DFT results

Q: What does HSE06 give for the (1 0 0) surface of La3SnSb2 (space group Immm, no. 71) (9.0 Å slab) (remark: doubtful)?
A: The computed band gap is 0.22 eV.

Task: estimate the PBEsol result for the (1 0 0) surface of Ag4Al5 (space group P-1, no. 2) (16.1 Å slab).
Answer: density of states within about 0.2 eV of the Fermi level 0.303 states/eV per atom

Q: What does HSE06 give for the (10-10) surface of Sc2FeCo3 (space group P6_3/mmc, no. 194) (8.4 Å slab)?
A: The net magnetic moment is 1.06 μB/atom.

Task: estimate the r²SCAN result for CrN (space group I4/mmm, no. 139).
Answer: lattice constant a 2.942 Å and lattice constant c 4.135 Å

Q: What does MACE-MPA-0 (machine-learned potential) give for neutral V_P (next to 1 Al, 2 Ga and 1 In) in InGa2Al2P5 (space group Cm, no. 8) (30 atoms per supercell, pure elements as reference)?
A: The formation energy is 2.55 eV.

Task: estimate the r²SCAN result for the (11-20) surface of KCrO2 (space group P6_3/mmc, no. 194) (6.1 Å slab) (remark: not the ground state).
Answer: net magnetic moment 0.75 μB/atom

Task: estimate the PBEsol result for Cd_Zn in Mg5ZnO6 (space group P4/mmm, no. 123) (1 out of 4).
Answer: computed widest gap near the Fermi level 2.122 eV and computed gap between filled and empty levels 2.122 eV

Task: estimate the r²SCAN result for neutral V_Zn in Sr2MnZnO2S2 (space group Cm, no. 8) (supercell size: 32 atoms).
Answer: largest shift of a host atom 1.499 Å